Q: What does r²SCAN+SOC give for a neutral Se-on-Sb antisite (site 2 of 2) in Sc5Sb4Se [Immm] (30-atom cell, from the pure elements) (remark: doubtful: it includes the strain energy of another functional's geometry)?
A: The ΔEf is -1.31 eV.

Task: estimate the r²SCAN+D3(BJ) result for a neutral native tantalum interstitial in TaHfSSe3 [P3m1] (supercell size: 24 atoms, reference: pure elements).
Answer: ΔEf 0.33 eV

Task: estimate the PET-OMat-S (machine-learned potential) result for neutral hydrogen in an interstitial position in calcium lanthanum telluride CaLa6Te8 [I4/mmm] (supercell size: 30 atoms, reference: pure elements).
Answer: ΔEf -0.01 eV

Q: What does PBEsol give for a neutral Sb vacancy (site 1 of 3) in InAl5P3Sb3 [P3m1] (48-atom cell, from the pure elements) (remark: doubtful)?
A: The ΔEf is 1.00 eV.